compound & space group & theory & shear elastic modulus [GPa] & tensile modulus [GPa] \\
\hline
Co2Sn3 & C2/c & r²SCAN & 45 & 116 \\
AlNi$_{2}$RbO$_{6}$ & R-3, rhombohedral & r2SCAN+U & 38 & 98 \\
Ta$_{3}$Se$_{4}$ & P6$_{3}$/m, hexagonal & r²SCAN & 50 & 126 \\
BaGdNi4Si4 & P4/mmm & r²SCAN & 48 & 122 \\